crystal & space group & theory & result \\
\hline
CsAsS & C2/m & r²SCAN+rVV10 & DOS effective mass m$_d$* of the conduction band 0.99 m₀; effective density of states at the conduction band edge at 300 K 2.5e+19 cm^-3; ΔE to next CB 1.48 eV; hole eff. mass 0.82 m₀; effective hole mass for density of states calculations 2.6 m₀; 300 K effective density of valence-band states N$_V$ 1e+20 cm^-3 \\
Mg2ZrFe9 & R-3m & DFT-r2SCAN & EFG V$_{zz}$ (Mg) 0.31 ×10²¹ V/m²; EFG asymmetry parameter η at the Mg site 0.00; magnitude of e²qQ/h at the Mg site 1.48 MHz; highest zero-field quadrupole resonance frequency of the Mg nuclei 0.445 MHz; EFG V$_{zz}$ (Zr) 9.00 ×10²¹ V/m²; EFG asymmetry parameter η at the Zr site 0.00 \\
Zn$_{13}$Au$_3$ & Amm2 & DFT-r2SCAN & nearest-neighbour bond length d(Au–Zn) 2.68 Å; d$_{NN}$(Zn–Zn) 2.68 Å \\
gamma-eucryptite (LiAlSiO4) & Pc & DFT-r2SCAN & average Li Bader charge 0.91 e; average Al Bader charge 2.58 e; average Si Bader charge 3.33 e; average O Bader charge -1.70 e \\
C$_6$H$_{16}$Br$_4$Cu$_2$N$_2$ & P2$_1$/c & r²SCAN+rVV10 & magnitude of e²qQ/h at the Cu site 8.57 MHz; highest zero-field quadrupole resonance frequency of the Cu nuclei 4.61 MHz \\
GdIBr & Pm & r²SCAN+rVV10 & volume per atom 34 Å^3/atom \\
Cs3(SeO4)2 & C2 & DFT-r2SCAN & formation energy per atom -1.3 eV atom⁻¹ \\
Ba2PbAsP & P21/m & r²SCAN+rVV10 & volume per atom 36 Å^3/atom \\
Bi$_4$In$_2$LaBa$_2$ & C2/m & r²SCAN+rVV10 & real part of the dielectric constant at a wavelength of 633 nm 13; imaginary part of the dielectric constant at a wavelength of 633 nm 13 \\
Fe$_4$Y$_2$Ba$_6$O$_{15}$ & P2/c & r²SCAN+U & O 2p PDOS per atom integrated over occupied states 5.2; mean energy of the filled oxygen 2p states measured from the valence band edge -1.97 eV \\
InMg$_2$LaGe & I4mm & DFT-r2SCAN & nearest-neighbour bond length d(In–Ge) 2.67 Å; nearest-neighbour bond length d(Mg–Ge) 2.77 Å; nearest-neighbour bond length d(La–Ge) 3.40 Å \\
Pr$_3$CBr$_5$ & P$\bar{1}$ & r²SCAN+rVV10 & EFG V$_{zz}$ (C) -2.56 ×10²¹ V/m²; EFG asymmetry parameter η at the C site 0.01 \\
ordered Rb$_{0.5}$Na$_{0.5}$InBr$_4$ & I$\bar{4}$m2 & r²SCAN+rVV10 & EFG V$_{zz}$ (Rb) -0.23 ×10²¹ V/m²; EFG asymmetry parameter η at the Rb site 0.00; magnitude of e²qQ/h at the Rb site 0.736 MHz; highest zero-field quadrupole resonance frequency of the Rb nuclei 0.368 MHz; EFG V$_{zz}$ (Na) -0.30 ×10²¹ V/m²; EFG asymmetry parameter η at the Na site 0.00 \\
CuBaF$_4$ & I4/mcm & r²SCAN+U & formation energy per atom -3.0 eV atom⁻¹ \\
C$_6$H$_{10}$O$_3$ & P3$_2$ & r²SCAN+rVV10 & m$_e$* 5.10 m₀ \\
Zn$_3$PtY$_3$Si$_2$ & P$\bar{6}$2m & DFT-r2SCAN & Si 3p PDOS per atom integrated over occupied states 3.5; occupied Si 3p band center relative to the Fermi level -2.47 eV \\
Y6C2TeSe3 & C2/m & DFT-r2SCAN & perceptual lightness L* 58; color coordinate a* 3; b* value -3; CIELAB chroma C* 4 \\
Li2YInS4 & P2/m & DFT-r2SCAN & average QTAIM atomic volume of Li 3.9 Å³; average QTAIM atomic volume of Y 13.9 Å³; average QTAIM atomic volume of In 15.1 Å³; average QTAIM atomic volume of S 30.1 Å³ \\
RuY$_5$Sb$_2$ & Pnma & r²SCAN+rVV10 & N_4d(E$_F$) of Y in states/(eV·Y atom) 0.86; N_4d(E$_F$) of Ru in states/(eV·Ru atom) 0.28; N_5s(E$_F$) of Sb in states/(eV·Sb atom) 0.012; N_5p(E$_F$) of Sb in states/(eV·Sb atom) 0.13 \\
K2Fe(TeO4)2·2H2O & P-1 & r²SCAN+U & K 3p PDOS per atom integrated over occupied states 6.0; mean energy of the filled potassium 3p states measured from the valence band edge -12.57 eV; Fe 3d PDOS per atom integrated over occupied states 6.1; mean energy of the filled iron 3d states measured from the valence band edge -3.16 eV; H 1s PDOS per atom integrated over occupied states 0.3; mean energy of the filled hydrogen 1s states measured from the valence band edge -8.34 eV \\
La5PtGa2 & Pbam & DFT-r2SCAN & unscreened Drude plasma frequency ħω_p 2.06 eV; unscreened plasma energy (minimum over polarisation directions) 1.81 eV; lowest plasmon energy 11.93 eV; quasi-static Q$_{LSPR}$ (−ε$_1$/ε$_2$) at 633 nm 0.30; absorptance averaged over the solar spectrum in the opaque limit 39 %; visible light transmission (VLT) through a 10 nm film 27 % \\
MgAlCm$_3$S$_7$ & P6$_3$ & DFT-r2SCAN & size of the spin moment μ$_S$ per curium atom with spin-orbit interaction included 6.55 μ_B \\
Tm$_{2}$FeC$_{4}$ & Ibam & DFT-r2SCAN & average Tm Bader charge 1.86 e; average Fe Bader charge 0.63 e; average C Bader charge -1.09 e \\
C$_{11}$H$_{15}$ClN$_2$O$_2$ & P2$_1$/m & r²SCAN+rVV10 & average QTAIM atomic volume of C 8.9 Å³; average QTAIM atomic volume of H 6.1 Å³; average QTAIM atomic volume of O 16.2 Å³; average QTAIM atomic volume of N 9.6 Å³; average QTAIM atomic volume of Cl 28.8 Å³ \\